Computed values

Ga6Al2N3As5 (#1), V_N⁰ (site 1 of 3), 32-atom cell, chemical potentials of the pure elements by r2SCAN meta-GGA → formation energy 1.78 eV
Rb5AgAs2 (#166), Sn_As, substituted fraction x = 1/8 by GGA-PBEsol → substitution energy 1.18 eV
NbCo2Sn (#51) by r2SCAN meta-GGA (remark: doubtful) → electronic DOS in a window of about ±0.4 eV centered on the Fermi energy 0.522 states/eV per atom, spin polarization near the Fermi level 50.12 %, largest on-site spin moment 1.432 μB
Ag4CuAl3 (#10), V_Ag⁰ (next to 4 Ag, 4 Al and 4 Cu), 32-atom cell, chemical potentials of the pure elements by PET-OMAD-S (machine-learned potential) → formation energy 0.88 eV
NaCd2InS4(100) surface (#121), 6.0 Å slab by r2SCAN meta-GGA → theoretical band-gap energy 1.97 eV
LuRhSn(10-10) surface (#189), 6.5 Å slab by r2SCAN meta-GGA → surface formation energy 1.52 J/m²
Au2SbF8 (#12), nanosheet, 2 monolayers by DFT-LDA (remark: doubtful) → workfunction 8.37 eV
keithconnite (Pd20Te7), Au_Pd (site 3 of 4), substituted fraction x = 1/20 by HSE06 hybrid DFT → substitution energy 0.81 eV
rock-salt CaO (#225), Ge_O, 12.5% Ge substitution by GGA-PBEsol → total magnetic moment per cell 2 μB, largest on-site spin moment 0.794 μB
GeSi5(010) surface (#13), H-passivated thin film, t = 10.9 Å by BLYP (remark: doubtful: it includes the strain energy of another functional's geometry) → E_surf with the bulk solid and H2 molecules as reference states 0.450 J/m²
Pb2SeTe (Pmn21), (100) surface, 9.1 Å film by GGA-PBEsol → E_vac − E_CBM 3.90 eV
BaMgAgGe2 (#119), In_Ge, substituted fraction x = 1/18 by vdW-DF-cx → electronic DOS in a window of about ±0.4 eV centered on the Fermi energy 0.291 states/eV per atom
HfZrVS6 (#8), nanosheet, 1 ML by r2SCAN+D3(BJ) → cleavage energy Ecl 0.36 J/m²
Sn3Ge5Se8 (#8) by DFT-LDA (remark: doubtful: it includes the strain energy of another functional's geometry) → mixing energy relative to SnSe and GeSe in the Pnma structure 5.399 meV per atom
K2MgSnTe4 (I-42m), (100) surface, 12.8 Å film by GGA-PBEsol → E_vac − E_CBM 4.25 eV
InSn (#187) by r2SCAN+SOC (remark: doubtful) → electronic DOS in a window of about ±0.4 eV centered on the Fermi energy 0.461 states/eV per atom